Simulation summary

zincospiroffite (Zn$_2$Te$_3$O$_8$), (001) facet, 11.5 Å thick film by PBE → CBM depth below vacuum 2.5 eV
VTiSi$_4$ (P2$_1$/m) by r2SCAN → density of electronic states g(E) within roughly 0.4 eV on either side of the Fermi level 0.428 states/eV per atom
Nb$_2$RuVO$_8$ (Immm) by r2SCAN (remark: doubtful) → density of electronic states g(E) within roughly 0.4 eV on either side of the Fermi level 0.367 states/eV per atom, spin polarization near E$_F$ 72.88 %, largest atomic spin magnetic moment 1.443 μ_B
Zn$_6$CdMgO$_8$ (Pm) by AM05 → ΔH$_f$ -1.5 eV/atom